Simulation summary

DFT-r2SCAN run on NbWB2 (space group P1), P1 order with 55% unlike pairs finished: D(E) averaged from about 0.4 eV below to about 0.4 eV above EF = 0.335 states/eV per atom, ΔE vs. Amm2 order = 1.701 meV/atom
DFT-r2SCAN run on Ta2InSe2S2 (space group Cc), Cc order with 71% unlike pairs finished: density ρ = 6.826 g/cm³, mean nearest-neighbour (NN) spacing = 2.552 Å, lattice parameter a = 6.832 Å, unit-cell edge length b = 16.87 Å, c = 6.815 Å, conventional-cell β = 120.0 degrees
DFT-PBEsol run on CdZn4Se3Te2 (space group Cm), +0.8% biaxial strain in the (001) plane finished: average volume per atom = 25.7 Å³ per atom
rev-vdW-DF2 run on VSSe (space group P6_3mc, no. 186) (remark: not the ground state; doubtful) finished: bulk elastic modulus = 47 GPa
DFT-r2SCAN run on Pt2SeS (space group P4/mmm) finished: lattice parameter a = 3.634 Å, c = 5.157 Å, density ρ = 12.22 g/cm³, mean nearest-neighbour (NN) spacing = 2.569 Å
rVV10 run on Sn5Ag3 (space group Cm, no. 8) (remark: doubtful: it includes the strain energy of another functional's geometry) finished: enthalpy of formation = 0.08 eV/atom
GFN1-xTB (tight binding) run on PbSi4C5 (space group Cm, no. 8) (remark: without LO-TO splitting) finished: highest-frequency Γ mode without LO–TO splitting = 838 cm-1
DFT-PBEsol run on InFe7N2 (space group P4/mmm, no. 123) finished: enthalpy of formation = -0.11 eV/atom